DFT results

With HSE06, we obtain for a regular C-C bond with added O near the interface of SiO2 on the polar faces of 4H-SiC (model 4) (1.1 Å into the 4H-SiC from interface 1, the Si face, (0001), of 4H-SiC against SiO2) (remark: one site in one model; the passivant doesn't stay bonded at the defect; the defect moves or rebonds away from this site) a net spin polarization N↑ − N↓ in charge state +1 of 1 μ_B, a shortest bond distance from the O atom, to a neighbouring Si, charge state +1 of 1.781 Å, an IAO charge of the O atom, charge state +1 of -0.80 e and a maximum on-site spin moment from Hirshfeld partitioning, on C, charge state +1 of 0.60 μ_B.

Calculations on N in place of O with additional F near the interface of amorphous SiO2 atop amorphous InGaZnO4 in model 2 (6.4 Å into the amorphous InGaZnO4 from interface 1) with HSE06 (remark: one site in one model) yield a net spin polarization N↑ − N↓ in charge state 0 of 0.00 μ_B.